Compound	Symmetry	Method	Result	expt.
tetragonal AlFe3	No. 139	DFT (r2SCAN)	total magnetic moment per atom 1.85 μB per atom	AlFe3 (Fm-3m): saturation moment per atom 1.3 μB
orthorhombic PdBa2Ge3	No. 69	DFT (r2SCAN)	cell volume per atom 27.2 A^3/atom	-
monoclinic Ti4PbCa3O12	No. 6	hybrid DFT (HSE06)	enthalpy of formation -3.03 eV per atom	-
orthorhombic VCa3O6	No. 36	DFT (r2SCAN)	bulk elastic modulus 76 GPa	-